According to r2SCAN+SOC, alpha-CaCl2·4H2O has a valence-band spin splitting of 0.00 meV, a valence-band spin-splitting constant of 0.00 eV Å, a conduction-band spin splitting of 0.00 meV and a k-linear conduction-band spin-splitting coefficient of 0.00 eV Å.
At the r2SCAN+SOC level, triclinic C10H12Br10S8 in P-1 shows a valence-band spin splitting of 0.00 meV, a valence-band spin-splitting constant of 0.00 eV Å, a conduction-band spin splitting of 0.00 meV and a k-linear conduction-band spin-splitting coefficient of 0.00 eV Å.
According to r2SCAN+SOC, CaBi2O6 in P42/mnm has a valence-band spin splitting of 0.00 meV, a valence-band spin-splitting constant of 0.00 eV Å, a conduction-band spin splitting of 0.00 meV and a k-linear conduction-band spin-splitting coefficient of 0.00 eV Å.
According to r2SCAN+SOC, YbHAt in P4/nmm has a valence-band spin splitting of 0.00 meV, a valence-band spin-splitting constant of 0.00 eV Å, a conduction-band spin splitting of 0.00 meV and a k-linear conduction-band spin-splitting coefficient of 0.00 eV Å.